Computed values

Crystal & Symmetry & Method & Lightness (L*) & CIELAB a* & b* & Chroma C* \\
\hline
NbB$_2$ & I4$_1$/amd & DFT-r2SCAN & 91 & -3 & 13 & 14 \\